DFT results

DFT-PBEsol run on Cu2TlInSe4 (I-4, No. 82) finished: atomic volume = 24.7 A^3/atom
r2SCAN+rVV10 run on Rb2ZnCl2Br2 (I4/mmm) finished: atomic volume = 29.3 A^3/atom
optB86b-vdW run on V3CuN (Pm-3m) finished: atomic volume = 11.7 A^3/atom
DFT-r2SCAN run on Mg2CdZnO4 (P-4m2, No. 115), at a pressure of 4 GPa finished: atomic volume = 12.5 A^3/atom
PET-OMAD-S (machine-learned potential) run on RuIn2 (Fddd, No. 70) finished: atomic volume = 18.0 A^3/atom
rev-vdW-DF2 run on ordered Sn0.5Si0.5Se2 (I-4, No. 82) finished: atomic volume = 28.7 A^3/atom
DFT-PBEsol run on SrAuZn2Sn (Imm2, No. 44) finished: atomic volume = 21.8 A^3/atom
MACE-MPA-0 (machine-learned potential) run on LaPdIn3 (I4mm, No. 107) finished: atomic volume = 25.3 A^3/atom